DFT results

rhombohedral Nb-W compound Nb5W3 [R3m, no. 160], (11-20)-oriented surface; the study of adsorption in HSE06 (starting from r2SCAN's structures); ΔE_N* (HSE06) -2.71 eV; ΔE_O* (HSE06) -2.35 eV; nitrogen adsorption energy minus oxygen adsorption energy with the HSE06 hybrid functional -0.364 eV
hexagonal Zr-Ni-Ga compound Zr6NiGa2 [P-62m, no. 189], (11-21)-oriented surface; the study of adsorption in HSE06 (starting from r2SCAN's structures) (remark: on one of two sides that nearly tie); ΔE_N* (HSE06) -3.17 eV
orthorhombic Zr-Zn-Ga compound Zr4ZnGa3 [Pmm2, no. 25], (001)-oriented surface; the study of adsorption in HSE06 (starting from r2SCAN's structures); ΔE_N* (HSE06) -1.92 eV
tetragonal Tb-Ti-Ga compound TbTi2Ga4 [I4/mmm, no. 139], (101)-oriented surface; the study of adsorption in HSE06 (starting from r2SCAN's structures); ΔE_N* (HSE06) -1.29 eV
hexagonal Hf-Ti-Al compound Hf3Ti2Al3 [P63/mcm, no. 193], (10-10)-oriented surface; the study of adsorption in HSE06 (starting from r2SCAN's structures); ΔE_N* (HSE06) -3.33 eV